We ran r2SCAN on monoclinic Re10Ga11Si9 (P2, #3) and found that its magnetic moment is 0.00 μB per atom. When Ti3GaC2 (P63/mmc) is calculated with r2SCAN, the density is 5.26 g/cm³, the energy above competing phases is -9 meV/atom, the cohesive energy is 6.28 eV/atom and the states at Fermi level is 0.28 per eV per atom.